{"formula": "Na8CmO6", "sg": "P-1", "xc": "r²SCAN", "E_VBM − E_VBM(opposite spin) [eV]": 0.78, "onset of opposite-spin states above the bottom of the conduction band [eV]": 2.06}
{"formula": "lithium lead selenide (Li2Pb3Se4)", "sg": "C2/m", "xc": "r²SCAN+rVV10", "cell volume per atom [Å³/atom]": 25.0}
{"formula": "Nb-Mo-Ru compound Nb3Mo2Ru", "sg": "Cmmm", "xc": "r²SCAN", "Nb–Mo nearest-neighbor distance [Å]": 2.76, "Nb–Ru nearest-neighbor distance [Å]": 2.76}
{"formula": "La-Ru-Sn compound La3Ru2Sn2", "sg": "Immm", "xc": "r²SCAN", "average interband ε₂ between 800 and 2500 nm": 30}